Calculated properties

According to PBEsol on HSE06 geometries, Ta on Ga's site in beta-Ga2O3 in C2/m (charge +1, spin 1/2, on the Ga site with 6 O at a mean 2.00 Å, about Cs symmetry, nucleus: Ga with 4 O at 1.82 to 1.90 Å, 3.38 Å from the atom with the most spin) (remark: sensitive to the k-mesh) has a ⁶⁹Ga nuclear quadrupole coupling eQV_zz/h of 22.2 MHz and an atomic spin population (Voronoi partitioning) of 0.005 electrons. According to PBEsol on HSE06 geometries, Ca on Ga's site next to F on N's site in wurtzite GaN in P63mc (charge 0, spin 1/2, about C1 symmetry, nucleus: Ga with 4 N at 1.93 to 1.95 Å, 3.12 Å from the atom with the most spin) (remark: this charge is never the stable one) has a ⁶⁹Ga nuclear quadrupole coupling eQV_zz/h of 2.53 MHz and an atomic spin population (Voronoi partitioning) of 0.013 electrons.